First-principles data

Task: estimate the PET-OMat-S (machine-learned potential) result for Al2NP (P-4m2).
Answer: volume 15.0 Å³ per atom

Task: estimate the PET-OMat-S (machine-learned potential) result for HfPdGe (F-43m).
Answer: lowest optical phonon at the zone centre (negative if imaginary) 159.3 cm⁻¹, mean lattice thermal conductivity at 300 K 14.27 W/(m K) and mean lattice thermal conductivity at 300 K with a single isotope of each element 14.66 W/(m K)